Computed values

Ga4BAs3Sb2(11-20) in R3m, 8.0 Å film
functional: r2SCAN meta-GGA
electron affinity: 4.18 eV

ordered Hf0.5Zr0.5S2 in C2/m, two-dimensional crystal, 1 layer
functional: rev-vdW-DF2
electron affinity: 5.42 eV